DFT results

* LaMg₂Ni₂ (space group I4/mmm): DFT (r2SCAN) plasma frequency 4.38 eV, rms Fermi velocity 4.96 ×10⁵ m/s, resistivity times mean free path 13.4 ×10⁻¹⁶ Ω m², lowest plasma frequency 4.31 eV, highest plasma frequency 4.53 eV, resistivity times mean free path along best axis 12.4 ×10⁻¹⁶ Ω m²